First-principles data

## oxygen vacancy (V_O) close to the interface of arsenic-terminated In$_{0.5}$Ga$_{0.5}$As(001) with Al$_2$O$_3$, 3.6 Å into the amorphous Al2O3 from interface 2, the lower As-terminated (001) face of In0.5Ga0.5As against Al2O3, at a site bonded to 3 Al
DFT (r2SCAN) results
remark: one site in one model; one charge is only metastable; the glass itself may hold the carrier; includes a wider rearrangement of the stack; not converged with the cell's size; a lower structure may be missing; the same calculation in HSE06 missed its lab check
transition level above valence band of In0.5Ga0.5As (+2/0): 0.74 eV